Calculated properties

* cubic wolfram (Im-3m), step running along the [1-11] direction on the (110) facet, no reconstruction, monolayer-high, from the (3 2 -1) vicinal surface with 6.4 Å wide terraces: RPBE on rescaled PBEsol geometries (remark: the same calculation in r2SCAN+rVV10 missed its lab check) formation energy per step-edge period 490 meV, E_step per unit length 176.9 meV/Å
* H-passivated InP(001) with a 2×2 reconstruction, reaction AsH3(g) + H* → AsH2* + H2(g) (exchange with a surface group; the molecule's H atom bonds to the surface group's H atom, and the rest of the molecule stays on the surface) at a surface P atom, one H per dimer, 1.39 nm² cell: r2SCAN+rVV10 (remark: not checked against measurements) ΔE_ads before reaction (negative if bound) -0.35 eV, reaction energy from separated reactants to separated products 0.39 eV, ΔE_rxn from the separated reactants to the adsorbed products, prior to desorption 0.31 eV, energy required to desorb the gaseous product 0.08 eV